DFT results

LiTaIrAl [F-43m], +1.5% biaxial strain in the (001) plane by DFT-PBEsol (remark: doubtful) => direction-averaged optical dielectric constant 21.05, zero-frequency electronic refractive index (directional average) 4.588
Mg1 S2 Se2 Zn3 [C2] by DFT-PBEsol => direction-averaged optical dielectric constant 6.081, zero-frequency electronic refractive index (directional average) 2.466
Au1 C2 Rb1 [P4/mmm] by DFT-r2SCAN => direction-averaged optical dielectric constant 3.751, zero-frequency electronic refractive index (directional average) 1.937, ne − no 0.822
Hf3 O8 Ti1 [C2/m], (001)-plane biaxial strain: -2.4%, cell clamped out of plane by AK13 => direction-averaged optical dielectric constant 4.779, zero-frequency electronic refractive index (directional average) 2.186
Au2ZnSiS4 [I-4] by DFT-PBEsol (remark: doubtful) => direction-averaged optical dielectric constant 9.669, zero-frequency electronic refractive index (directional average) 3.110
magnesium oxide by DFT-r2SCAN => direction-averaged optical dielectric constant 2.998, zero-frequency electronic refractive index (directional average) 1.732, ne − no 0.000 [experimental value: electronic permittivity = 2.95 (square of refractive index), refractive index = 1.736 (visible spectrum)]
Fr2NaGaF6 [Fm-3m] by r2SCAN+D3(BJ)-ATM => direction-averaged optical dielectric constant 2.384, zero-frequency electronic refractive index (directional average) 1.544, ne − no 0.000
SrCd2O3 [Immm] by r2SCAN+D4 (remark: doubtful) => direction-averaged optical dielectric constant 4.826, zero-frequency electronic refractive index (directional average) 2.197
strontium metaniobate [C2/m] by r2SCAN+D3(BJ)-ATM => direction-averaged optical dielectric constant 3.865, zero-frequency electronic refractive index (directional average) 1.966
Ga2 Ge1 N4 Zn1 [Pm] by DFT-PBEsol (remark: doubtful) => direction-averaged optical dielectric constant 6.253, zero-frequency electronic refractive index (directional average) 2.501
calcium pyrotantalate [C2/m] by r2SCAN+D3(BJ) => direction-averaged optical dielectric constant 3.217, zero-frequency electronic refractive index (directional average) 1.794
Ge1 In1 K1 O6 Si1 [C2] by DFT-r2SCAN => direction-averaged optical dielectric constant 3.088, zero-frequency electronic refractive index (directional average) 1.757
PbGe2Te3 [Cm], +1% biaxial strain in the (001) plane by DFT-r2SCAN (remark: doubtful) => direction-averaged optical dielectric constant 21.34, zero-frequency electronic refractive index (directional average) 4.620
O6 S1 Te1 [R-3], keeping the TeSeO6 lattice by DFT (LDA) (remark: doubtful) => direction-averaged optical dielectric constant 7.184, zero-frequency electronic refractive index (directional average) 2.680
Ba3 Ge1 S5 [P-43m] by r2SCAN+D3(BJ) => direction-averaged optical dielectric constant 4.364, zero-frequency electronic refractive index (directional average) 2.089, ne − no 0.000
Al2 As1 Ga2 P3 [Fmm2] by r2SCAN+D4 => direction-averaged optical dielectric constant 8.675, zero-frequency electronic refractive index (directional average) 2.945
Mg1 Na2 P4 Rb2 Zn3 [Fmm2] by DFT-r2SCAN (remark: doubtful) => direction-averaged optical dielectric constant 6.983, zero-frequency electronic refractive index (directional average) 2.643
Li1 N1 O1 Ti1 [Pmmn] by DFT-PBEsol (remark: doubtful) => direction-averaged optical dielectric constant 9.049, zero-frequency electronic refractive index (directional average) 3.008
strontium stannate [Imma], +0.75% shear deformation between [010] and [100] by EV93 => direction-averaged optical dielectric constant 4.087, zero-frequency electronic refractive index (directional average) 2.022
As2 Ba1 Sr2 [P-3m1] by N12 => direction-averaged optical dielectric constant 7.928, zero-frequency electronic refractive index (directional average) 2.816
SrAu2O2 [I41/amd] by DFT-r2SCAN => direction-averaged optical dielectric constant 6.145, zero-frequency electronic refractive index (directional average) 2.479
Cd3 Mg1 Te4 [Amm2] by DFT-r2SCAN => direction-averaged optical dielectric constant 6.739, zero-frequency electronic refractive index (directional average) 2.596
Hf1 O4 Pb1 [I4_1/a] by DFT-r2SCAN => direction-averaged optical dielectric constant 5.913, zero-frequency electronic refractive index (directional average) 2.432
Mg1 Te4 Zn3 [P-43m], (110)-plane biaxial strain: +3%, cell clamped out of plane by DFT-PBEsol (remark: doubtful) => direction-averaged optical dielectric constant 8.291, zero-frequency electronic refractive index (directional average) 2.879